Computed values

Al2GaBP4 in R3m, rhombohedral, +2.4% equibiaxial strain in (0001)
functional: GFN1-xTB (tight binding)
strain energy per atom: 11.38 meV/atom
mean biaxial stress (tension positive): 3.755 GPa

NbLa2LiO6 in P21/c, monoclinic, shear strain of +4.5% between the [001] and [010] directions
functional: PBEsol
strain energy per atom: 5.242 meV/atom
shearing stress (τ): 2.942 GPa

A-lanthanum(III) oxide, uniaxial strain ∥ [11-20]: +3%, transverse dimensions constant
functional: optB88-vdW
strain energy per atom: 9.224 meV/atom
applied uniaxial stress (σ > 0 for tension): 5.771 GPa

ordered GaP0.75As0.25 in P3m1, trigonal, -1% equibiaxial strain in (11-20)
functional: PBEsol+D3(BJ)
strain energy per atom: 2.346 meV/atom
mean biaxial stress (tension positive): -1.825 GPa

RuNi2Cu in P-6m2, -2.25% uniaxial strain along [1-100], other dimensions held
functional: MACE-MPA-0 (machine-learned potential)
strain energy per atom: 6.022 meV/atom
applied uniaxial stress (σ > 0 for tension): -7.322 GPa

quartz (silicon(IV) oxide) in P3221, trigonal, +1% equibiaxial strain in (0001)
functional: Vashishta (force field)
strain energy per atom: 0.586 meV/atom
mean biaxial stress (tension positive): 0.731 GPa

zinc blende beryllium monosulfide in F-43m, cubic, +2% biaxial (110) strain at constant perpendicular cell length
functional: r2SCAN+D3(BJ)-ATM
strain energy per atom: 8.634 meV/atom
mean biaxial stress (tension positive): 4.656 GPa

SnCa2GeSe4 in P2/m, monoclinic, -1.5% equibiaxial strain in (001)
functional: MACE-MPA-0 (machine-learned potential)
strain energy per atom: 2.997 meV/atom
mean biaxial stress (tension positive): -1.222 GPa

ZnCd4STe4 in R3m, rhombohedral, -1.5% biaxial (11-20) strain at constant perpendicular cell length
functional: PET-MAD-S 1.6 (machine-learned potential)
strain energy per atom: 4.607 meV/atom
mean biaxial stress (tension positive): -1.587 GPa

MgO2 in Pa-3, -4.5% biaxial strain in the (001) plane
functional: PBEsol
strain energy per atom: 38.13 meV/atom
mean biaxial stress (tension positive): -15.32 GPa

SnInAg10 in C2/m, monoclinic, -3% equibiaxial strain in (001)
functional: PET-OMat-S (machine-learned potential)
strain energy per atom: 3.625 meV/atom
mean biaxial stress (tension positive): -1.394 GPa

Mo3Nb5 in P4/mmm, tetragonal, -1% equibiaxial strain in (100)
functional: SevenNet-l3i5 (machine-learned potential)
strain energy per atom: 2.257 meV/atom
mean biaxial stress (tension positive): -2.066 GPa

silicon ditelluride (SiTe2) in Ibam, orthorhombic, -1.5% equibiaxial strain in (001)
functional: vdW-DF3-opt1
strain energy per atom: 1.648 meV/atom
mean biaxial stress (tension positive): -0.559 GPa

theta-Al2O3 in C2/m, +2% biaxial strain in the (001) plane, other dimensions held
functional: PET-MAD-S 1.6 (machine-learned potential)
strain energy per atom: 10.49 meV/atom
mean biaxial stress (tension positive): 8.614 GPa

SrCaO4 in C2, +3% biaxial strain in the (001) plane, other dimensions held
functional: r²SCAN
strain energy per atom: 13.68 meV/atom
mean biaxial stress (tension positive): 5.277 GPa

scheelite-type zirconium orthogermanate, +1.5% equibiaxial strain in (001)
functional: PBEsol
strain energy per atom: 6.587 meV/atom
mean biaxial stress (tension positive): 6.644 GPa